DFT results

Calculations on the Al-In compound AlIn [P4/mmm] with LDA yield a density of states within about 0.4 eV of the Fermi level of 0.428 states/eV per atom, a Drude plasma energy (mean over directions) of 11.83 eV, a Drude plasma energy (in the basal plane) of 11.35 eV, a Drude plasma energy (along c) of 12.73 eV, a resistivity times mean free path, ρλ (mean over directions) of 5.762 10⁻¹⁶ Ω m² and a resistivity times mean free path, ρλ (in the basal plane) of 6.211 10⁻¹⁶ Ω m².
Calculations on the W-Al compound WAl5 [P6322] with LDA yield a density of states within about 0.4 eV of the Fermi level of 0.184 states/eV per atom.
Calculations on N_C (next to 3 Nb and 2 Ta) in tantalum niobium carbide (TaNbC2) [P-6] (5.56% N doping) with PBEsol (remark: doubtful: the cells may differ in a second way, such as a distortion that only some of them made, so their differences needn't come from the stated change) yield a density of states within about 0.4 eV of the Fermi level of 0.477 states/eV per atom.
With PBEsol, we obtain for Ag_Ru (site 3 of 4) in Ru-Pt compound Ru3Pt [P-6m2] (16.7% Ag doping, -1% biaxial strain in the (0001) plane) a density of states within about 0.4 eV of the Fermi level of 1.056 states/eV per atom.
Calculations on Zn_Al (site 4 of 5) in Cd-Al compound CdAl7 [P2/m] (2.38% Zn doping) with PBE yield a density of states within about 0.4 eV of the Fermi level of 0.417 states/eV per atom.
Calculations on scandium tantalum boride (ScTaB4) [Pmmm] with SCAN yield a density of states within about 0.4 eV of the Fermi level of 0.108 states/eV per atom.
With r2SCAN, we obtain for As_Se (10-fold site) in a sheet of PdTa2S4Se2 (16.7% As doping) a density of states within about 0.4 eV of the Fermi level of 0.238 states/eV per atom.
Calculations on neutral V_Mo in zirconium molybdenum nitride (ZrMoN2) [P3m1] (36-atom supercell, -0.5% in-plane biaxial strain, (0001)-oriented in the ordered crystal's frame) with PBEsol yield a density of states within about 0.4 eV of the Fermi level of 0.461 states/eV per atom.
With PBE, we obtain for a neutral Ir vacancy (site 2 of 2) in RuIr3O8 [Cmmm] (24-atom cell) a density of states within about 0.4 eV of the Fermi level of 0.551 states/eV per atom.
With r2SCAN+D3(BJ), we obtain for the Au-Ag-In compound Au3Ag3In2 [P2] a density of states within about 0.4 eV of the Fermi level of 0.278 states/eV per atom.
Calculations on WMoGeSi3 [P4mm] with r2SCAN yield a density of states within about 0.4 eV of the Fermi level of 0.116 states/eV per atom.
With LDA, we obtain for neutral Ti_S (next to 3 Ti) in titanium platinum sulfide (TiPtS4) [P-3m1] (supercell of 24 atoms) a density of states within about 0.4 eV of the Fermi level of 0.580 states/eV per atom.
With PBEsol, we obtain for neutral V_N (next to 2 Hf and 4 Zr) in hafnium zirconium nitride (Hf3Zr2N5) [C2/m] (supercell of 30 atoms) a density of states within about 0.4 eV of the Fermi level of 0.330 states/eV per atom.
Calculations on the La-Mg-Zn compound La2MgZn [P4/mmm] with PBE yield a density of states within about 0.4 eV of the Fermi level of 1.008 states/eV per atom, a shear modulus (Hill average) of 22.25 GPa, a Young's modulus (Hill average) of 56.06 GPa, an energy of mixing from LaZn and LaMg in the Pm-3m structure of 26.94 meV/atom, a Poisson's ratio (Hill average) of 0.260 and a longitudinal speed of sound in a polycrystal of 3.596 km/s.
With r2SCAN, we obtain for Cd_Ag (site 2 of 2) in orthorhombic Ag3Sn (substitution level 1/24) a density of states within about 0.4 eV of the Fermi level of 0.274 states/eV per atom.
With PBEsol, we obtain for S_Bi in zinc-blende gallium bismide (substitution level 1/16) a density of states within about 0.4 eV of the Fermi level of 0.166 states/eV per atom.
Calculations on N_H in V2H (divanadium hydride) [I41/amd] (25% N doping) with LAK yield a density of states within about 0.4 eV of the Fermi level of 0.467 states/eV per atom.
With PBEsol, we obtain for the (10-10) surface of WN [P63/mmc] (4.9 Å film) a density of states within about 0.4 eV of the Fermi level of 0.453 states/eV per atom.
With PBEsol, we obtain for Mo substituting for Ti (3-fold site) in Ti3AlC2 [P63/mmc] (16.7% Mo) (remark: doubtful: the average over energy may be far from the value at the Fermi level itself, and can even change the other way) a density of states within about 0.4 eV of the Fermi level of 0.330 states/eV per atom.
Calculations on Pb_Zr in hafnium zirconium nitride (HfZr2N3) [P-3m1] (substitution level 1/8) with r2SCAN yield a density of states within about 0.4 eV of the Fermi level of 0.278 states/eV per atom.
With LDA, we obtain for Au_Co (site 1 of 4) in Fe-Co-Ni compound Fe3Co4Ni5 [Pmm2] (25% Au doping) a density of states within about 0.4 eV of the Fermi level of 0.899 states/eV per atom, a spin polarisation near the Fermi level of -46.97 %, a net spin moment of the cell of 15.86 μB and a largest spin moment on one atom of 2.781 μB.
Calculations on TaSi4C5 [P3m1] with LDA yield a density of states within about 0.4 eV of the Fermi level of 0.222 states/eV per atom.
With PBE, we obtain for neutral V_Si (4-fold site) in iron nickel silicide (FeNiSi4) [R-3m] (supercell of 24 atoms) a density of states within about 0.4 eV of the Fermi level of 0.511 states/eV per atom.
Calculations on neutral V_Ir in pyrite iridium ditelluride (supercell of 24 atoms) with PBE yield a density of states within about 0.4 eV of the Fermi level of 0.516 states/eV per atom.
With rev-vdW-DF2, we obtain for NbMoS2Se2 [P-6m2] a density of states within about 0.4 eV of the Fermi level of 0.505 states/eV per atom.
Calculations on Sn_Nb (site 2 of 2) in tantalum niobium nitride (TaNbN) [Cm] (11.1% Sn doping) with PBEsol yield a density of states within about 0.4 eV of the Fermi level of 0.388 states/eV per atom.
With PBEsol, we obtain for neutral Ge_Si (site 1 of 2) in Si2CGe [Pmc21] (supercell of 32 atoms) a density of states within about 0.4 eV of the Fermi level of 0.104 states/eV per atom.
With LDA, we obtain for neutral Mo_i in TaMoS2Te2 [P-6m2] (supercell of 24 atoms) a density of states within about 0.4 eV of the Fermi level of 0.577 states/eV per atom.
With PBEsol, we obtain for neutral C_i in rhombohedral elemental antimony (supercell of 32 atoms) a density of states within about 0.4 eV of the Fermi level of 0.316 states/eV per atom.
Calculations on As_S (site 3 of 5) in HfTi4S5Se5 [P3m1] (6.67% As doping) with r2SCAN+D3(BJ) yield a density of states within about 0.4 eV of the Fermi level of 0.241 states/eV per atom.
Calculations on PbSiGe2 [P-4m2] with LDA yield a density of states within about 0.4 eV of the Fermi level of 0.123 states/eV per atom.
With LDA, we obtain for P substituting for N in ZrN [P63/mmc] (25% P) a density of states within about 0.4 eV of the Fermi level of 0.243 states/eV per atom.